DFT results

| crystal | symmetry | functional | mean atomic volume [Å3/atom] |
|---|---|---|---|
| Zr2Al | I4/mcm | DFT-PBEsol | 20.4 |